crystal & space group & case & theory & result \\
\hline
TaRhCoZn(110) surface & F$\bar{4}$3m & 4.2 Å thick film & r2SCAN meta-GGA & mean density of states in a window of roughly ±0.2 eV centred on E$_F$ 0.516 states/eV per atom; largest local magnetic moment (spin contribution) 0.006 μ_B \\
FeCo$_3$Pd$_3$(100) surface & Imm2 & 5.3 Å thick film & r2SCAN meta-GGA & mean density of states in a window of roughly ±0.2 eV centred on E$_F$ 0.664 states/eV per atom; spin polarization P close to the Fermi level -58.22 %; largest local magnetic moment (spin contribution) 3.211 μ_B \\
RuCo3Cu & R3m & (11-20) surface, 5.1 Å film & DFT (PBEsol) & mean density of states in a window of roughly ±0.2 eV centred on E$_F$ 1.121 states/eV per atom; spin polarization P close to the Fermi level -31.78 %; largest local magnetic moment (spin contribution) 1.871 μ_B \\
TiTa$_4$Mo$_5$ & P4/mmm & - & HSE03 & mean density of states in a window of roughly ±0.2 eV centred on E$_F$ 0.836 states/eV per atom \\